MnSnTa2O8 [C2/m] by PET-OMat-S (machine-learned potential) → G_Hill 34.32 GPa, VRH Young's modulus 85.65 GPa
Pb2ZrTiO6 [Pmm2], -3% uniaxial strain along [010] by SevenNet-0 (machine-learned potential) → volume 14.6 A^3/atom